single Cl-for-O substitution in amorphous-phase InGaZnO4, original O coordination: 1 Ga at 1.90 Å, 1 Zn at 2.13 Å, 2 In at 2.18 and 2.25 Å, electron chemical potential at the CBM, referred to half a molecule each of Cl2 and O2 by HISS (remark: a learned potential made the glass; not checked against measurements; one site in one model; includes a lasting rearrangement of the glass) -> formation energy (charge +1) 2.08 eV
amorphous SiO2 with 4.1 OH/nm², reaction O-[C4H12NSi]* + MoOCl4 → O-MoCl4(O[C4H12NSi])* at a full inhibitor layer of bis(dimethylamino)dimethylsilane (bound by SiMe2(NMe2)2 + H* → SiC4H12N* + C2H7N; 2.1 per nm²), cell footprint 1.45 nm² by HSE06-D3(BJ)//r²SCAN+rVV10 (remark: not checked against measurements; its electronic state is in doubt; one patch of a glass that a learned potential made; the slab has a lower form) -> transition-state energy (relative to the separated reactants) 1.33 eV